At the RPBE//rev-vdW-DF2 level, the reaction Mo(C6H6)(CO)* → Mo(C6H6)* + CO* on Mo(110) (remark: this method puts whole depositions too far uphill; close to its periodic image, so may depend on the cell's size) shows a surface reaction energy ΔE, each adsorbate in its own cell of 0.47 eV.
At the rev-vdW-DF2 level, the CH₃NC(CH₃)NCH* fragmentation step giving CH₃CNCH₃* + HCN* on an Ru(101̄1) slab (remark: not checked against measurements) shows a surface reaction energy ΔE, each adsorbate in its own cell of -0.47 eV.
According to r²SCAN+rVV10, the reaction Si-H* + HfCl4 → Si-Cl* + HfHCl3 on SiO₂(101) (α-cristobalite, 4.9 Si-H/nm²) (simulation cell cross-section 1.63 nm²) (remark: not checked against measurements) has a reaction energy from the separated reactants to the adsorbed products of 0.54 eV, an E(separated products) − E(separated reactants) of 1.07 eV and a gaseous product desorption energy of 0.53 eV.